Task: estimate the harmonic transition-state theory on optB88-vdW//rev-vdW-DF2 result for the decomposition of surface-bound MoOI3 to surface-bound MoI3 and oxygen adatom on Mo(110) (remark: the same calculation in rev-vdW-DF2 missed its lab check on barriers; further bonds break past the saddle).
Answer: log10 of the forward rate constant in s⁻¹ (200 °C) 11.9, log10 of the forward rate constant in s⁻¹ (300 °C) 12.0 and log10 of the forward rate constant in s⁻¹ (400 °C) 12.1

Task: estimate the harmonic transition-state theory on r²SCAN+rVV10//rev-vdW-DF2 result for the reaction WOCl4* + BH2* → WOCl3* + BH2Cl* on W(110) (remark: the same calculation in rev-vdW-DF2 missed its lab check on barriers; only an estimate, as no saddle converged; further bonds break past the saddle).
Answer: log10 of the forward rate constant in s⁻¹ (200 °C, per site at unit coverages) 6.2, log10 of the forward rate constant in s⁻¹ (300 °C, per site at unit coverages) 7.3, log10 of the forward rate constant in s⁻¹ (400 °C, per site at unit coverages) 8.1 and log10 of the backward rate constant in s⁻¹ (300 °C, per site at unit coverages) 5.7

Task: estimate the harmonic transition-state theory on r²SCAN+rVV10//rev-vdW-DF2 result for cyclo[CH(SiI3)CHCHCHCH](ads) → cyclo[CH(SiI2)CHCHCHCH](ads) + I(ads) over Si-terminated NbSi2 (10-12) (remark: the same calculation in rev-vdW-DF2 missed its lab check on barriers; the surface itself rearranges; the barrier may be too low, as DFT didn't follow the whole path).
Answer: log10 of the forward rate constant in s⁻¹ (200 °C) 5.2, log10 of the forward rate constant in s⁻¹ (300 °C) 6.6, log10 of the forward rate constant in s⁻¹ (400 °C) 7.6 and log10 of the reaction probability per collision from the gas (300 °C) 0.0

Q: What does harmonic transition-state theory on r²SCAN+rVV10//rev-vdW-DF2 give for the reaction TiI4* + Si* → TiI3* + SiI* on Si-terminated C54-TiSi2(111) precovered with 8.8 Si per nm² (1.36 nm² cell) (remark: the same calculation in rev-vdW-DF2 missed its lab check on clean surfaces' barriers; may be too fast, as any rise to the separated fragments isn't counted)?
A: The log10 of the forward rate constant in s⁻¹ (200 °C, per site at unit coverages) is 7.8, the log10 of the forward rate constant in s⁻¹ (300 °C, per site at unit coverages) is 8.6 and the log10 of the forward rate constant in s⁻¹ (400 °C, per site at unit coverages) is 9.1.